{"formula": "zincite (ZnO)", "case": "Ag_Zn–Na_Zn, Cs-symmetric defect, net charge -1", "xc": "PBEsol at r2SCAN's lattice", "mean distance from Na to 4 O neighbours (for the defect's Na) [Å]": 2.202}